Calculated properties

r²SCAN+rVV10 run on free-standing (11-20) La2O3 slab (hexagonal, P-3m1) comprising 7 cation layers, indices based on a 3.9 × 3.9 × 6.1 Å unit cell, bare surfaces (remark: the same calculation in HSE06 missed its lab check; the k-mesh can miss a band edge) finished: average bulk-referenced IP of the two surfaces = 4.38 eV
HSE06 run on α-Al2O3 [R-3c], Ga on Al's site next to Si on Al's site, charge 0, spin 1/2, about C3 symmetry, nucleus: O with 4 Al at 1.82 to 2.02 Å, 4.17 Å from the atom with the most spin, mean of 3 alike (remark: this charge is never the stable one; the sign means little, as η is near 1) finished: oxygen-17 quadrupole coupling constant (QCC) = 2.19 MHz, asymmetry parameter η = 0.91